Calculated properties

compound; symmetry; system; method; remark; result
gaseous NbCl5(SMe2); -; name: pentachloro(dimethyl sulfide)niobium; B2GP-PLYP-D3(BJ)//ωB97X-D3(BJ); "not checked against measurements; DFT may falsely share the charge between the ion's pieces"; IE_ad (cation made up of loosely associated fragments) 8.88 eV
TaC; Fm-3m; Bi migration by the vacancy mechanism, on C's site, paired with a vacancy of C; DFT (r2SCAN); "not checked against measurements; may not be converged with the cell's size"; impurity–vacancy binding energy (positive if attractive) 0.52 eV
gas-phase reaction MoH2Cp2 + Si(OH)(NH2)3 → MoH2(OSi(NH2)3)Cp + CpH; -; "second reactant: a molecular model of a silanol on nitride; surface modeled: silicon nitride"; transition-state theory with Eckart tunneling on PBE0-D3(BJ)//ωB97X-D3(BJ); "not checked against measurements; another of the model's groups binds in the highest saddle, which may lie too low; part of the path wasn't followed, so the barrier may be higher"; "log10(k∞/cm³ molecule⁻¹ s⁻¹) at 100 °C -36.6; log10(k∞/cm³ molecule⁻¹ s⁻¹) at 200 °C -32.3; log10(k∞/cm³ molecule⁻¹ s⁻¹) at 300 °C -29.5; log10(k∞/cm³ molecule⁻¹ s⁻¹) at 400 °C -27.5"
alpha-Al2O3; R-3c; interstitial Ru, charge +1, spin 1/2, about Ci symmetry, nucleus: O with 4 Al at 1.86 to 2.06 Å and 1 Ru at 2.23 Å, 2.23 Å from the atom with the most spin, mean of 2 alike; DD-PBE0 on HSE06 geometries; the sign means little, as η is near 1; ¹⁷O quadrupolar coupling constant CQ 1.50 MHz
clean TiN(100) surface; -; ordered monolayer of the phosphonic acid C11H23O3P (R-PO(OH)2 → RPO3H* + ½ H2, R = undec-10-enyl), coverage 3.2 molecules nm⁻², 2 per surface cell; optB88-vdW on rev-vdW-DF2 geometries; not checked against measurements; ΔE_rxn per molecule (vs uncoated surface + gas, negative if favourable) -4.31 eV
O-deficient site (V_O) with 2 F added, close to the a-La₂O₃/a-HfO₂ interface; -; at a depth of 0.5 Å in amorphous HfO₂ from interface 1; DFT (r2SCAN); "one site in one model; a lower structure may be missing; includes a wider rearrangement of the stack; not checked against measurements"; Eb relative to 2 free F atoms (positive if bound), EF at midgap of a-La₂O₃ 11.67 eV
Ti2AlC; P63/mmc; Ge migration by the vacancy mechanism, on Al's site, paired with a vacancy of Al; RPBE on r2SCAN geometries; not checked against measurements; impurity–vacancy binding energy (positive if attractive) 0.13 eV
HfZrO₄; #7; nearest-neighbor Al_{Zr}–Hᵢ pair, μ_tot(q = +1) = 1 μB, μ_tot(q = 0) = 0 μB; HISS; "the same atoms are lower as another defect; such values missed their lab check"; vertical emission energy for radiative electron capture at charge state +1 3.90 eV
polar orthorhombic (Pca21) ZrO2 with N on 1.56% of the anion sites and Cl on 1.56% of the anion sites; -; stress-free, Zr32O62NCl cell, single domain, axis 1 the long one and 3 along the polarization as counted from fluorite; hybrid DFT (HSE06); not checked against measurements; "piezoelectric tensor component d33 -1.8 pm/V; piezoelectric tensor component d31 -4.9 pm/V; piezoelectric tensor component d32 -2.7 pm/V; piezoelectric tensor component d15 -4.6 pm/V; piezoelectric tensor component d24 7.1 pm/V; effective piezoelectric coefficient d33,f of a clamped film along c -3.81 pm/V"
4-atom Co cluster on bare CoSi2(111), ending in a Si-Co-Si trilayer; -; best structure from the search, no reaction with the substrate; r2SCAN+rVV10; "this method missed its lab check; the flat form isn't level"; "binding energy per atom relative to isolated adatoms (positive = bound) -0.52 eV; adatom detachment energy (one atom, final state an isolated adatom) -0.31 eV; cohesive energy per atom of the adsorbed cluster, including its bonding to the surface, vs. free atoms (positive = bound) 5.00 eV; ΔE of fission into supported clusters of size 2 and 2 1.21 eV"
CoSi₂(001)/Pca2_1-Hf₀.₅Zr₀.₅O₂(001)/CoSi₂(001) junction in short circuit with Si termination of both electrodes; -; 8 cation planes thick, ordered alloy, fluorite-type CoSi2 strained to fit the film, abrupt single-domain model, polarization counted from cubic fluorite, with 1/2 O added and 1/2 H added for each outermost cation at its top interface, at the bottom electrode; RPBE on r2SCAN+rVV10 geometries; "the same calculation in r2SCAN+rVV10 missed its lab check; the electrode is strained by up to 5.1%; an electrode reconstructed; electrons in the film probably pin an interface's barrier; includes any change in the interface's bonding"; electron barrier with polarization pointing away from the electrode minus that with it pointing toward the electrode -0.21 eV
chromium adatom on ruthenium (10-10); -; -; DFT-PBEsol; the same calculation in r2SCAN+rVV10 missed its lab check on barriers; "minimum activation energy for surface diffusion by hopping 0.201 eV; hopping diffusion barrier along the second easiest direction 0.976 eV"
Ta–O bond cleavage in TaO(OH)₂-OTaO(OH)₂ (a cluster model of Ta₂O₅) by H₂SO₄ in aqueous solution; -; 3 extra explicit H2O, [etchant] = 1 M (pre-associated), not the lowest path found, metal first coordinates the incoming group; LC-ωPBE-D3(BJ)/SMD//B3LYP-D4; "this method missed its lab check; the metal has fewer neighbors than in many solids, so may react far more easily than its film; the metal may hold too few waters; ωB97M-V's barriers on metals are below measured ones; forms with a further bridge, which can be much lower, were left out"; largest free energy barrier at 25 °C measured from the reactants or any preceding minimum 60.6 kJ/mol
(50-51) twin in TaN (WC prototype); -; -; DFT (r2SCAN); "not checked against measurements; a lower structure may exist"; work of separation 3.76 J/m²
single Co adatom on one layer of pseudomorphic Zn on Cu(100); -; -; DFT-PBEsol; "not checked against measurements; the adatom is metastable, as it's lower once it enters or rearranges the surface; the adatom is partly embedded, or the surface buckles under it; the added element's arrangement is assumed"; "minimum activation energy for surface diffusion by hopping 0.564 eV; energy barrier for the exchange mechanism with a surface atom 0.562 eV"
amorphous Ga-Zn oxide (Ga:Zn = 1:1); -; "O atom (neighbours Ga at 1.85 Å (which has 4 O), Ga at 1.86 Å (3 O), Zn at 1.91 Å (4 O); 2.82 Å from the defect) at an O vacancy holding one H (charge 0; as H on metal; the missing O was bonded to 1 Ga and 2 Zn; nearest metals Ga at 1.7 Å, Zn at 2.0 Å, Zn at 2.1 Å, Ga at 2.9 Å and Zn at 3.3 Å)"; LAK on r2SCAN geometries; "a learned potential made the glass; it may ionize in a larger cell; this form is never the stable one in HSE06"; "local s spin magnetization inside the PAW sphere 0.010 electrons; np↑ − np↓ within the atomic PAW sphere 0.031 electrons"